Calculated properties

Ge4Te3S (R-3m), temperature: 300; r2SCAN+rVV10; r2SCAN-BTE phonon thermal conductivity at 300 K, maximised over all directions 4.23 W m-1 K-1; average LTC at 300 K excluding isotope scattering, from r2SCAN Boltzmann transport calculations 3.15 W m-1 K-1; four-phonon (4ph) share of scattering among the phonons responsible for heat transport at 300 K from the Peierls–Boltzmann equation in r2SCAN 5.9 %; phonon MFP at 50% of cumulative κ_L at 300 K from the Boltzmann transport equation with r2SCAN 47.5 nm; phononic thermal conductivity κ_ph parallel to the crystallographic a axis at 300 K from the BTE at the r2SCAN level 4.23 W m-1 K-1; lattice thermal conductivity along the b axis at 300 K (BTE, r2SCAN) 4.23 W m-1 K-1
perovskite ZrBaS3 (Pnma, No. 62); r2SCAN+rVV10; r2SCAN-BTE phonon thermal conductivity at 300 K, maximised over all directions 2.11 W m-1 K-1
lithium titanium rhodium silicide (LiTiRhSi) (F-43m, No. 216), temperature: 300; r²SCAN; r2SCAN-BTE phonon thermal conductivity at 300 K, maximised over all directions 20.97 W m-1 K-1; average LTC at 300 K excluding isotope scattering, from r2SCAN Boltzmann transport calculations 21.38 W m-1 K-1; four-phonon (4ph) share of scattering among the phonons responsible for heat transport at 300 K from the Peierls–Boltzmann equation in r2SCAN 3.0 %; phonon MFP at 50% of cumulative κ_L at 300 K from the Boltzmann transport equation with r2SCAN 50.0 nm; phononic thermal conductivity κ_ph parallel to the crystallographic a axis at 300 K from the BTE at the r2SCAN level 20.97 W m-1 K-1; lattice thermal conductivity along the b axis at 300 K (BTE, r2SCAN) 20.97 W m-1 K-1
Pt2Os6CaSrSb24 (R-3, No. 148), temperature: 300; r²SCAN; r2SCAN-BTE phonon thermal conductivity at 300 K, maximised over all directions 0.85 W m-1 K-1; average LTC at 300 K excluding isotope scattering, from r2SCAN Boltzmann transport calculations 0.78 W m-1 K-1; four-phonon contribution to the total scattering rate of heat-carrying phonons at 300 K (r2SCAN) 30 %; phonon MFP at 50% of cumulative κ_L at 300 K from the Boltzmann transport equation with r2SCAN 2.7 nm; phononic thermal conductivity κ_ph parallel to the crystallographic a axis at 300 K from the BTE at the r2SCAN level 0.74 W m-1 K-1; lattice thermal conductivity along the b axis at 300 K (BTE, r2SCAN) 0.74 W m-1 K-1